DFT results

Crystal, Space group, Method, Remark, Formation energy referenced to the I4/mcm phases of BaPbO3 and SrPbO3 [meV per atom]
ordered Ba0.5Sr0.5PbO3, #121, MACE-MPA-0 (machine-learned potential), doubtful: the cell and its end members may not have kept one structure, 1.988